## amorphous InGaZnO4 of low density (4.75 g/cm³), Ga atom (bonded to 4 O; 3.49 Å from the defect) at interstitial H (charge -1; as H on metal; nearest metals Ga at 1.5 Å, In at 3.0 Å, Ga at 3.2 Å, Ga at 3.4 Å and Ga at 3.5 Å)
DFT-r2SCAN results
remark: such values missed their lab check; a learned potential made the glass; usually not the lowest form at this charge
⁷¹Ga C_Q: 8.2 MHz
EFG asymmetry parameter η: 0.42

## amorphous oxide of In and Ga in the atomic ratio 1:1, Ga atom (bonded to 4 O; 3.32 Å from the defect) at an O vacancy holding two H (charge 0; as two H on metals; the missing O was bonded to 1 In and 2 Ga; nearest metals Ga at 1.9 Å, Ga at 2.0 Å, In at 2.2 Å, In at 3.5 Å and Ga at 3.7 Å)
HSE06 on r2SCAN geometries results
remark: such values missed their lab check; a learned potential made the glass
⁷¹Ga C_Q: 25.2 MHz

## amorphous-phase Ga2O3, Ga atom (bonded to 6 O at 1.90 to 2.09 Å) (the higher in coupling of 2 such), defect-free, quenched sample 1
DFT-r2SCAN results
remark: such values missed their lab check; a learned potential made the glass
⁷¹Ga C_Q: 7.8 MHz
EFG asymmetry parameter η: 0.55

## amorphous In-Ga-Zn oxide (In:Ga:Zn = 2:2:1), Ga atom (bonded to 4 O at 1.80 to 1.89 Å) (the higher in coupling of 2 such), defect-free, quenched sample 4
r2SCAN with semicore states results
remark: such values missed their lab check; a learned potential made the glass
⁷¹Ga C_Q: -18.2 MHz

## amorphous Ga-Zn oxide (Ga:Zn = 5:1), Ga atom (bonded to 4 O; 3.53 Å from the defect) at interstitial H (charge +1; as a hydroxyl; nearest metals Ga at 2.4 Å, Zn at 2.4 Å, Ga at 2.6 Å, Ga at 3.1 Å and Ga at 3.2 Å)
HSE06 on r2SCAN geometries results
remark: such values missed their lab check; a learned potential made the glass
⁷¹Ga C_Q: 16.4 MHz

## a-InGaZnO (In:Ga:Zn = 2:1:2), Ga atom (with a share of the trapped electrons; neighbours O at 1.90, 1.91 and 1.92 Å; nearest metal Ga at 2.57 Å; 1.36 Å from the defect) at an O vacancy (charge 0; the missing O was bonded to 2 Ga and 1 Zn; nearest metals Ga at 1.4 Å, Ga at 1.7 Å, Zn at 2.0 Å, Zn at 3.0 Å and In at 3.2 Å)
LAK on r2SCAN geometries results
remark: such values missed their lab check; a learned potential made the glass
⁷¹Ga C_Q: 16.4 MHz
EFG asymmetry parameter η: 0.71

## a-InGaZnO (In:Ga:Zn = 1:3:2), Ga atom (bonded to 4 O; 3.64 Å from the defect) at interstitial H (charge +1; as a hydroxyl; nearest metals Ga at 2.3 Å, Zn at 2.7 Å, In at 2.7 Å, Ga at 2.9 Å and In at 2.9 Å)
DFT-r2SCAN results
remark: such values missed their lab check; a learned potential made the glass
⁷¹Ga C_Q: -13.5 MHz
EFG asymmetry parameter η: 0.29

## a-InGaZnO (In:Ga:Zn = 3:1:2), Ga atom (bonded to 4 O; 3.10 Å from the defect) at interstitial H (charge -1; as H on metal; nearest metals In at 1.8 Å, In at 2.1 Å, Zn at 2.6 Å, Ga at 3.1 Å and In at 3.2 Å)
LAK on r2SCAN geometries results
remark: such values missed their lab check; a learned potential made the glass; usually not the lowest form at this charge
⁷¹Ga C_Q: 11.7 MHz

## amorphous In-Ga oxide (In:Ga = 2:1), Ga atom (bonded to 5 O; to 4 O without the defect; 2.61 Å from the defect) at interstitial H (charge +1; as a hydroxyl; nearest metals Ga at 2.5 Å, Ga at 2.6 Å, In at 2.7 Å, In at 2.8 Å and In at 2.9 Å)
LAK on r2SCAN geometries results
remark: such values missed their lab check; a learned potential made the glass
⁷¹Ga C_Q: 17.9 MHz

## a-InGaZnO (In:Ga:Zn = 2:1:1), Ga atom (bonded to 4 O at 1.85 to 1.97 Å), defect-free, quenched sample 7
LAK on r2SCAN geometries results
remark: such values missed their lab check; a learned potential made the glass
⁷¹Ga C_Q: 29.4 MHz

## a-InGaZnO (In:Ga:Zn = 1:2:1), Ga atom (bonded to 4 O at 1.85 to 1.91 Å), defect-free, quenched sample 3
HSE06 on r2SCAN geometries results
remark: such values missed their lab check; a learned potential made the glass
⁷¹Ga C_Q: 19.6 MHz

## amorphous oxide of In and Ga in the atomic ratio 1:5, Ga atom (bonded to 6 O; 3.63 Å from the defect) at an O vacancy holding one H (charge +1; as H on metal; the missing O was bonded to 1 In and 3 Ga; nearest metals Ga at 2.0 Å, In at 2.3 Å, Ga at 2.4 Å, Ga at 2.9 Å and In at 3.6 Å)
HSE06 on r2SCAN geometries results
remark: such values missed their lab check; a learned potential made the glass
⁷¹Ga C_Q: 13.0 MHz

## amorphous In-Ga-Zn oxide (In:Ga:Zn = 1:3:6), Ga atom (with a share of the trapped electrons; neighbours O at 1.82, 1.90 and 1.92 Å; nearest metal Ga at 2.36 Å; 2.64 Å from the defect) at an O vacancy (charge 0; the missing O was bonded to 1 Ga and 3 Zn; nearest metals Zn at 2.1 Å, Zn at 2.1 Å, Zn at 2.5 Å, Ga at 2.6 Å and Ga at 3.1 Å)
HSE06 on r2SCAN geometries results
remark: such values missed their lab check; a learned potential made the glass; the sign means little, as η is near 1
⁷¹Ga C_Q: -22.7 MHz
EFG asymmetry parameter η: 0.97

## amorphous oxide of In and Ga in the atomic ratio 1:2, Ga atom (bonded to 4 O; 3.70 Å from the defect) at an O vacancy (charge 0; the missing O was bonded to 1 In and 2 Ga; nearest metals Ga at 1.6 Å, Ga at 1.8 Å, In at 2.2 Å, Ga at 3.2 Å and Ga at 3.5 Å)
HSE06 on r2SCAN geometries results
remark: such values missed their lab check; a learned potential made the glass
⁷¹Ga C_Q: -16.4 MHz

## amorphous In-Ga oxide (In:Ga = 3:1), Ga atom (bonded to 4 O; 3.22 Å from the defect) at interstitial H (charge -1; as H on metal; nearest metals In at 1.7 Å, Ga at 2.3 Å, In at 3.0 Å, Ga at 3.2 Å and Ga at 3.2 Å)
HSE06 on r2SCAN geometries results
remark: such values missed their lab check; a learned potential made the glass; the structure isn't a minimum in HSE06; usually not the lowest form at this charge; includes a lasting rearrangement of the glass
⁷¹Ga C_Q: 27.8 MHz

## a-InGaZnO (In:Ga:Zn = 5:1:3), Ga atom (bonded to 4 O; 3.72 Å from the defect) at an O vacancy holding one H (charge -1; as H on metal; the missing O was bonded to 2 In, 1 Ga and 1 Zn; nearest metals Ga at 2.0 Å, In at 2.2 Å, In at 2.2 Å, Zn at 2.3 Å and In at 3.4 Å)
HSE06 on r2SCAN geometries results
remark: such values missed their lab check; a learned potential made the glass; it may ionize in a larger cell; metals trap two of the electrons, and in HSE06 such forms are almost never as stable as charge +1
⁷¹Ga C_Q: 13.5 MHz

## a-InGaZnO (In:Ga:Zn = 4:2:3), Ga atom (bonded to 4 O at 1.81 to 1.92 Å), defect-free, quenched sample 5
DFT-r2SCAN results
remark: such values missed their lab check; a learned potential made the glass
⁷¹Ga C_Q: -19.5 MHz
EFG asymmetry parameter η: 0.47

## a-InGaZnO (In:Ga:Zn = 1:4:1), Ga atom (neighbours O at 1.84, 1.93, 1.96 and 2.08 Å; H at 1.60 Å; nearest metal Ga at 2.86 Å; 1.6 Å from the defect) at interstitial H (charge -1; as H on metal; nearest metals Ga at 1.6 Å, Ga at 1.7 Å, Ga at 2.9 Å, Ga at 3.1 Å and Ga at 3.2 Å)
DFT-r2SCAN results
remark: such values missed their lab check; a learned potential made the glass; usually not the lowest form at this charge
⁷¹Ga C_Q: -15.7 MHz
EFG asymmetry parameter η: 0.19